gaseous Mo(PF3), name: (trifluorophosphine)molybdenum | ωB97M-V without VV10//ωB97X-D3(BJ) (remark: a ground state's spin is unsure) | total dipole moment: 4.93 D
gaseous GeEt, name: ethylgermanium | ωB97M-V without VV10//ωB97X-D3(BJ) | total dipole moment: 0.80 D
gaseous Be(OH)2 | PBE0-D3(BJ) | total dipole moment: 1.63 D | ε_HOMO: -9.04 eV | calculated HOMO-LUMO energy gap: 8.43 eV | ZPE: 73.3 kJ/mol | standard entropy S° at 298 K: 266 J/(mol K) | wavenumber of the strongest IR-active mode in the harmonic approximation: 550 cm^-1
gaseous SnMe(NMe2)3 | PBE0-D3(BJ) | total dipole moment: 1.13 D | ε_HOMO: -5.62 eV | calculated HOMO-LUMO energy gap: 5.24 eV | ZPE: 736.8 kJ/mol | standard entropy S° at 298 K: 565 J/(mol K) | wavenumber of the strongest IR-active mode in the harmonic approximation: 2946 cm^-1
isolated neutral N–S diatomic system, lowest electronic state found, positive if the S end is positive | scalar-relativistic r²SCAN | μ at 0.8 Å separation: 1.17 D | μ at 0.9 Å separation: 1.31 D | μ at 1 Å separation: 1.51 D | μ at 1.1 Å separation: 1.70 D | μ at 1.2 Å separation: 1.83 D | μ at 1.3 Å separation: 1.88 D
gaseous FCO, name: fluoroformyl radical | ωB97M-V without VV10//ωB97X-D3(BJ) | total dipole moment: 0.75 D
gaseous Te(NHtBu)2 | PBE0-D3(BJ) | total dipole moment: 1.94 D | ε_HOMO: -5.84 eV | calculated HOMO-LUMO energy gap: 5.47 eV | ZPE: 724.7 kJ/mol | standard entropy S° at 298 K: 507 J/(mol K) | wavenumber of the strongest IR-active mode in the harmonic approximation: 1245 cm^-1
gaseous InMe3 | PBE0-D3(BJ) | total dipole moment: 0.01 D | ε_HOMO: -7.01 eV | calculated HOMO-LUMO energy gap: 6.14 eV | ZPE: 276.3 kJ/mol | standard entropy S° at 298 K: 379 J/(mol K) | wavenumber of the strongest IR-active mode in the harmonic approximation: 732 cm^-1
gaseous AlH(OH)2, name: hydridodihydroxoaluminium | ωB97M-V without VV10//ωB97X-D3(BJ) | total dipole moment: 1.30 D
an isolated pair of neutral Mg and V atoms, lowest electronic state found, positive if the V end is positive | scalar-relativistic r²SCAN | μ at 0.45 Å separation: 3.86 D | μ at 0.5 Å separation: 3.81 D | μ at 0.6 Å separation: 3.39 D | μ at 0.7 Å separation: 2.56 D | μ at 0.8 Å separation: 1.30 D | μ at 0.9 Å separation: -0.43 D
gaseous HfMe(NMe2)2, name: bis(dimethylamido)(methyl)hafnium | ωB97M-V without VV10//ωB97X-D3(BJ) | total dipole moment: 1.20 D
gaseous Zr(CH2Ph)Cl3 | PBE0-D3(BJ) | total dipole moment: 3.92 D | ε_HOMO: -6.88 eV | calculated HOMO-LUMO energy gap: 4.60 eV | ZPE: 318.6 kJ/mol | standard entropy S° at 298 K: 480 J/(mol K) | wavenumber of the strongest IR-active mode in the harmonic approximation: 405 cm^-1